DFT results

1. Heusler MnAu2Al, (110) face, 6.8-Å-thick slab: RPBE theoretical band gap 0.00 eV
2. TlGaSe2 in I4/mcm, (100) surface, 7.8 Å film: r2SCAN theoretical band gap 1.15 eV [experimental value: bulk TlGaSe2 (monoclinic, C2/c): band gap 1.95 eV (indirect)]
3. HfNF in F-43m, (110) face, 16.3-Å-thick slab: HSE06@PBE theoretical band gap 4.35 eV
4. LaVN2F2 in Imma, (110) surface, 8.0 Å film: PBEsol theoretical band gap 1.51 eV